First-principles data

| crystal | case | theory | remark | EB(Co 2p3/2) (EF = 0, calibrated to one experimental line) [eV] |
|---|---|---|---|---|
| clean (0001) surface of cobalt | Co atom (bonded to 2 C, and to 4 Co of the surface) of intact adsorbed CoCp2, coverage 1.19 per nm² | PBEsol ΔSCF on r²SCAN+rVV10 geometries | its lab check passed, but had no case like this; partly dissociated, with a bond stretched by over 18%; its calibration, in a metal, may not carry over; at best metastable, as a reacted form is lower; about the mean of a spin-split line; less sure for a transition metal in a compound | 777.71 |